Computed values

crystal & system & theory & remark & isotropic part of the ¹¹⁵In hyperfine interaction [MHz] & axial hyperfine parameter b for indium-115 (with A∥ = a + 2b) [MHz] \\
\hline
bixbyite indium(III) oxide & arsenic substituting for oxygen, charge +2, spin 1/2, about C1 symmetry, nucleus: In with 6 O at 2.10 to 2.24 Å, 3.27 Å from the atom with the most spin & PBEsol on HSE06 geometries & this charge is never the stable one; the isotropic part lacks core polarization & 42.5 & 2.76 \\